First-principles data

| crystal | symmetry | system | functional | remark | result |
|---|---|---|---|---|---|
| Cu2CoSnS4 | Fmm2 | - | DFT-PBEsol | - | largest spin moment on one atom 1.844 μB |
| HfTa5C6 | P-3m1 | +2.4% uniaxial strain along [0001] | DFT-PBEsol | - | density of states within about 0.4 eV of the Fermi level 0.298 states/eV per atom; energy relative to the unstrained cell 9.506 meV/atom; uniaxial stress, positive in tension 11.09 GPa |
| NbSi4C5 | P3m1 | - | DFT-PBE | doubtful: it includes the strain energy of another functional's geometry | formation energy -0.1 eV/atom |
| Mg3ZnO4 | Pm-3m | - | HSE06@PBE | - | calculated band gap 4.0 eV |
| CdNiTiTe4 | - | sheet, +0.5% biaxial strain in its plane | DFT-PBE | - | magnetic moment 0.0 μB/atom |
| RbKCrF5 | C2/m | - | DFT-r2SCAN | - | largest spin moment on one atom 2.850 μB |
| Zn2ScAl3O8 | R-3m | - | WC | - | formation energy -2.9 eV/atom |
| GaAlPSb | Pmm2 | - | DFT-PBEsol | - | lowest optical phonon at the zone centre (negative if imaginary) 72.99 cm⁻¹ |